Q: What does DFT-r2SCAN give for Ca2HfNb3Ir4 (C222) (pressure: 6 GPa)?
A: The DOS near E_F (about ±0.2 eV) is 0.343 states/eV per atom.

Task: estimate the DFT-PBEsol result for Mn2Fe3Pt2Ni (Pmm2) (pressure: 3 GPa) (remark: not the ground state; doubtful: it relaxed to a cell whose proportions differ from the given one's by over 8%).
Answer: DOS near E_F (about ±0.2 eV) 1.037 states/eV per atom, spin polarization P close to the Fermi level 17.75 % and maximum atom-resolved spin moment 2.187 μ_B

Q: What does DFT-HSE06 give for ordered Hf0.5Zr0.5B2 (P6/mmm) (-2% biaxial strain parallel to (10-10))?
A: The DOS near E_F (about ±0.2 eV) is 0.089 states/eV per atom, the E_strained − E_unstrained is 17.01 meV/atom and the average in-plane normal stress (+ tensile, − compressive) is -14.04 GPa.

Task: estimate the DFT (LDA) result for Rh3Sn4 (R-3m).
Answer: DOS near E_F (about ±0.2 eV) 0.788 states/eV per atom

Task: estimate the DFT-PBEsol result for LaScO (P4/nmm) (on the lattice of LaAlO).
Answer: DOS near E_F (about ±0.2 eV) 1.313 states/eV per atom, Voigt–Reuss–Hill shear modulus 20.11 GPa, Hill-averaged Young's modulus 55.38 GPa, stiffness matrix element C11 96.46 GPa, stiffness matrix element C12 65.28 GPa and stiffness matrix element C13 58.15 GPa

Q: What does DFT-PBEsol give for Y4Al5Zn (Amm2) (ε_[100] = +1%, uniaxial)?
A: The DOS near E_F (about ±0.2 eV) is 0.792 states/eV per atom, the E_strained − E_unstrained is 0.808 meV/atom and the longitudinal stress in uniaxial tension (+) or compression (−) is 1.263 GPa.

Task: estimate the DFT-r2SCAN result for YGa4 (P21/m).
Answer: DOS near E_F (about ±0.2 eV) 0.246 states/eV per atom

Task: estimate the r2SCAN+rVV10 result for CaRuPb2O6 (R-3) (uniaxial strain ∥ [1-100]: +4.5%, transverse dimensions constant).
Answer: DOS near E_F (about ±0.2 eV) 0.216 states/eV per atom, spin polarization P close to the Fermi level 99.31 % and maximum atom-resolved spin moment 1.334 μ_B

Q: What does DFT-PBEsol give for Ag2In5 (C2/m) (in the Cu2In5 lattice)?
A: The DOS near E_F (about ±0.2 eV) is 0.402 states/eV per atom.

Task: estimate the GAM result for CdSrCrSnO6 (F-43m) (remark: doubtful: the average over energy may be far from the value at the Fermi level itself, and can even change the other way).
Answer: DOS near E_F (about ±0.2 eV) 0.392 states/eV per atom

Task: estimate the mBEEF result for Ir4Rh5Ni (P4/mmm).
Answer: DOS near E_F (about ±0.2 eV) 1.139 states/eV per atom

Task: estimate the OFR2 result for MnPd2Ga (Fm-3m).
Answer: DOS near E_F (about ±0.2 eV) 0.462 states/eV per atom, avg. Fermi velocity v_F 6.949 10⁵ m/s, spin polarization P close to the Fermi level -18.33 % and maximum atom-resolved spin moment 3.896 μ_B